DFT results

A Ga atom (bonded to 5 O at 1.91 to 2.03 Å) in amorphous form of Ga2O3 (defect-free, quenched sample 6) was studied in DFT-r2SCAN (remark: such values missed their lab check; a learned potential made the glass), where its ⁷¹Ga C_Q equals 16.2 MHz and its η (EFG) equals 0.69. A Ga atom (bonded to 4 O; 3.05 Å from the defect) at an O vacancy (charge +2; the missing O was bonded to 3 In; nearest metals In at 2.0 Å, In at 2.3 Å, In at 2.4 Å, Ga at 3.1 Å and Ga at 3.4 Å) in amorphous In-Ga-Zn-O (In:Ga:Zn = 3:2:1) was studied in DFT-r2SCAN (remark: such values missed their lab check; a learned potential made the glass), where its ⁷¹Ga C_Q equals -11.6 MHz and its η (EFG) equals 0.75.